Calculated properties

Compound & Case & Theory & Remark & Result \\
\hline
substrate-free Hf$_{0.5}$Zr$_{0.5}$O$_2$ film 8 cation layers thick, cut parallel to the (011) plane of the monoclinic P21/c crystal & alternately stacked Hf and Zr planes, 2 F replacing one O at a coverage of 3 substitution(s) per 38 Å² cell on each face & r2SCAN+rVV10 & not checked against measurements & layer-averaged cation Bader charge (cation layer 1 from the surface, mean of top and bottom) 2.74 e; layer-averaged cation Bader charge (cation layer 2 from the surface, mean of top and bottom) 2.70 e; layer-averaged cation Bader charge (cation layer 3 from the surface, mean of top and bottom) 2.67 e; layer-averaged cation Bader charge (cation layer 4 from the surface, mean of top and bottom) 2.66 e \\
10-cation-layer rutile (P42/mnm) TiO$_2$(001) slab in vacuum & 2×2 lateral supercell (A = 84 Å²), top and bottom surfaces each carrying 4 HF & r2SCAN+rVV10 & not checked against measurements & layer-averaged cation Bader charge (cation layer 1 from the surface, mean of top and bottom) 2.33 e; layer-averaged cation Bader charge (cation layer 2 from the surface, mean of top and bottom) 2.35 e; layer-averaged cation Bader charge (cation layer 3 from the surface, mean of top and bottom) 2.35 e; layer-averaged cation Bader charge (cation layer 4 from the surface, mean of top and bottom) 2.36 e; layer-averaged cation Bader charge (cation layer 5 from the surface, mean of top and bottom) 2.36 e \\
a free-standing (101) film of 3 cation layers cut from rutile (P42/mnm) SnO2 & bare & r2SCAN+rVV10 & not checked against measurements & layer-averaged cation Bader charge (cation layer 1 from the surface, mean of top and bottom) 2.47 e; layer-averaged cation Bader charge (cation layer 2 from the surface, mean of top and bottom) 2.59 e \\